First-principles data

Re_5 on clean AlN(10$\bar{1}$0), adsorbed without reacting with the surface by r2SCAN+rVV10 (remark: this method missed its lab check; a larger cell may hold a lower, longer shape) → heaped or upright minus flat-lying energy difference 0.26 eV